Simulation summary

- gas-phase insertion TaH3Cp2 + SiHCl → TaH2(SiH2Cl)Cp2: ωB97X-D3(BJ) Hirshfeld charge of the tantalum atom in the product 0.24 e, Hirshfeld charge of the silicon atom in the product 0.14 e